First-principles data

| formula | space group | case | theory | remark | result | experiment |
|---|---|---|---|---|---|---|
| ordered ZnSe$_{0.5}$Te$_{0.5}$ | Pmm2, orthorhombic | substitutional arsenic impurity at the tellurium site (site 2 of 2), x_As = 8.33% | PBEsol | - | calculated largest spacing between adjacent energy levels near the Fermi level 0.606 eV; calculated energy of the lowest unoccupied state relative to the highest occupied state 0.000 eV | undoped ZnSe0.5Te0.5 (alloy, F-43m): band gap 2.3 eV |
| MgWRh2 | P4/mmm | Ta substituting for W, 1 in 8 | N12 | - | N(E) within ~0.4 eV of E$_{F}$ 0.599 states/eV per atom | - |
| Ru$_{2}$Co(0001) surface | P$\bar{3}$m1, trigonal | thickness t = 18.9 Å | PBEsol+SOC | - | N(E) within ~0.2 eV of E$_{F}$ 1.506 states/eV per atom; maximum site-projected spin moment 1.009 μB; magnitude of the largest atomic orbital magnetic moment 0.060 μB | - |
| SrMg$_{4}$Ga$_{2}$(100) surface | Cmmm, orthorhombic | thickness t = 9.0 Å | HSE06 | doubtful: it includes the strain energy of another functional's geometry | surface energy 0.86 J m-2 | - |
| Sc$_{2}$GaSn$_{3}$ | I4$_{1}$/amd, tetragonal | - | LDA | - | N(E) within ~0.4 eV of E$_{F}$ 0.502 states/eV per atom | - |
| Co$_{3}$Ga$_{2}$Al$_{2}$(0001) surface | R$\bar{3}$m, rhombohedral | thickness t = 6.4 Å | LDA | doubtful: it includes the strain energy of another functional's geometry | surface energy 1.70 J m-2 | - |
| Zr5Mo | P4/mmm | - | HSE06 | - | N(E) within ~0.4 eV of E$_{F}$ 1.178 states/eV per atom | - |
| Mg2La3Al7 | R-3m | neutral La vacancy (20-fold site), 48-atom cell | LDA | - | N(E) within ~0.4 eV of E$_{F}$ 0.381 states/eV per atom | - |
| Ir$_{3}$Zn$_{7}$(100) surface | C2/m, monoclinic | thickness t = 6.7 Å | r2SCAN+SOC | - | N(E) within ~0.2 eV of E$_{F}$ 0.321 states/eV per atom | - |
| Sc$_{8}$Ge$_{3}$BiTe$_{4}$ | R$\bar{3}$m, rhombohedral | neutral missing tellurium atom (site 2 of 2), 32-atom host supercell | HSE06 | - | N(E) within ~0.4 eV of E$_{F}$ 0.286 states/eV per atom | - |
| YB2C | Pbam | (010) surface, 6.8 Å film | PBEsol | - | N(E) within ~0.2 eV of E$_{F}$ 0.349 states/eV per atom | - |
| ZrPtCuAl | F$\bar{4}$3m, cubic | neutral missing aluminum atom, 32-atom supercell, referenced to the pure elements | PET-OMat-S (machine-learned potential) | - | formation enthalpy 1.30 eV | - |
| Zr$_{2}$TaMoC$_{4}$(11$\bar{2}$0) surface | R3m, rhombohedral | thickness t = 6.4 Å | optB88-vdW | - | N(E) within ~0.2 eV of E$_{F}$ 0.445 states/eV per atom | - |
| Sr$_{4}$Zn | Pm$\bar{3}$m, cubic | substitutional gallium impurity at the zinc site, substituted fraction x = 1/8 | r2SCAN | - | unit-cell edge length a 6.310 Å; mean distance between the dopant and its 6 nearest neighbours 3.134 Å; relative change in volume per atom 0.204 % | - |
| Ti$_{3}$Mo$_{2}$Zn(101) surface | P4/mmm, tetragonal | thickness t = 12.0 Å | r2SCAN | - | surface energy 2.36 J m-2 | - |
| ordered Cd$_{0.8}$Zn$_{0.2}$S$_{0.8}$Te$_{0.2}$(11$\bar{2}$0) surface | R3m, rhombohedral | thickness t = 4.1 Å | HSE06 | - | VBM depth below vacuum 6.46 eV | - |